Compound  Space group  Case  Functional  Result
triclinic AgAu₂Pd₄  P1  neutral point defect Va_Pd (site 8 of 8), vs. pure elements, 28 atoms/cell  DFT (PBEsol)  energy of formation 1.36 eV
hexagonal AlAsCaO(112̄0) surface  P6₃mc  7.8 Å thick film  DFT (PBEsol)  VBM depth below vacuum 4.79 eV